Crystal, Symmetry, Case, Method, Remark, Result
Nb5Mo4Al, P4/mmm, "neutral Nb-on-Mo antisite (NbMo) (8-fold site), 40-atom cell, from the pure elements", DFT (PBEsol), -, defect formation energy 0.21 eV
Sb2STe2, Pm, -, rVV10, -, calculated energy gap 0.16 eV
anti-CdI2-type dititanium oxide, -, "As replacing Ti (AsTi), 1 in 18", SevenNet-0 (machine-learned potential), -, substitutional energy 1.60 eV
Zn8SSe7, P3m1, "neutral Zn vacancy (VZn) (site 8 of 8), 48-atom cell", hybrid DFT (HSE06), "doubtful: the run may have ended in a false, metastable or unconverged electronic or spin state", calculated largest energy gap near the Fermi level 2.167 eV; calculated E_LUMO − E_HOMO 0.000 eV
Mg3Zn2In, P4/mmm, "(110) slab, 6.9 Å film", PBEsol+D3, "doubtful: the cells may differ in a second way, such as a distortion that only some of them made, so their differences needn't come from the stated change", work function φ 4.03 eV
Mn2ZnO6, P-31m, "(10-10) slab, 12.4 Å film", vdW-DF-cx, -, magnetic moment 0.44 μB/atom
Ag2Cu3, -, "thin film exposing the (101) face, about 8 Å thick, with Ir for the outermost Ag", rVV10, -, density of states within about 0.2 eV of the Fermi energy 0.579 states/eV per atom
MgVGe, P4/nmm, "neutral vanadium vacancy (Vac_V), 24-atom cell", hybrid DFT (HSE06), -, density of states within about 0.4 eV of the Fermi energy 0.439 states/eV per atom
LaScNi2Ga2, P-3m1, -, hybrid DFT (HSE06), -, density of states within about 0.2 eV of the Fermi energy 0.678 states/eV per atom
MgGa6Al, P4/mmm, "neutral Al vacancy (VAl), 32-atom cell", DFT (LDA), -, density of states within about 0.4 eV of the Fermi energy 0.386 states/eV per atom
MgHN, Ama2, "(110) slab, 5.3 Å film", DFT (PBEsol), -, surface formation energy 1.04 J/m2
Sc4TiIr5, P4/mmm, "(110) slab, 6.5 Å film", DFT (PBEsol), -, density of states within about 0.2 eV of the Fermi energy 0.672 states/eV per atom
Cs2PtF4BrCl, I4mm, -, PET-MAD-S 1.6+D3(BJ) (machine-learned potential), -, modulus of rigidity (Hill average) 10.71 GPa; Hill Young's modulus E_H 27.36 GPa; largest normal-mode wavenumber at the simulation cell's Brillouin-zone center 549.2 cm⁻¹; ν_H 0.277; polycrystalline longitudinal elastic wave velocity v_l 2.555 km/s; polycrystalline shear wave velocity 1.420 km/s
WMoS3Se, Cm, -, GW (G₀W₀@PBEsol), -, calculated largest energy gap near the Fermi level 1.216 eV; calculated E_LUMO − E_HOMO 1.216 eV
In3GaTe4, Cmmm, -, mTASK, -, density of states within about 0.4 eV of the Fermi energy 0.381 states/eV per atom
RbHgF2Br, P2_1/m, "(010) slab, 7.3 Å film", DFT (r2SCAN), -, ionization energy 6.60 eV